Simulation summary

The band of the Si-O stretch of OH bonded to Si (mixed with the bend of OH bonded to Si; motion of the slab's own bonds; the higher in wavenumber of 2 such; one mode per cell) at the reacting site before the step O-H* + SiMe3(OEt) → O-SiMe2(OEt)* + CH4 on amorphous SiO$_2$ with 4.1 OH/nm² (1.5 nm² supercell) was studied in GGA-PBEsol (remark: one small patch, and a learned potential made the glass), where its mean bond distance of the stretching bonds equals 1.602 Å.